Simulation summary

PBE0 gives ordered MgTe0.5Se0.5 [Pmc21, #26] (remark: doubtful: it includes the strain energy of another functional's geometry) a ΔH_mix relative to MgTe (P63mc) and MgSe (P63mc) of 13.12 meV per atom.

MS2 gives ordered MgTe0.75Se0.25 [P63mc, #186] a ΔH_mix relative to MgTe (P63mc) and MgSe (P63mc) of 8.957 meV per atom.